Simulation summary

When HgZn2SeTe2 [Imm2, No. 44] (uniaxially strained by -0.5% along [010]) is calculated with HSE06, the computed smallest direct gap is 1.079 eV, the energy relative to the unstrained structure is 0.135 meV atom⁻¹ and the uniaxial stress (+ tensile, − compressive) is -0.300 GPa.